DFT results

With DFT-HSE06, we obtain for MgBe2F6 (I-42m, no. 121) a computed band-gap energy of 9.37 eV.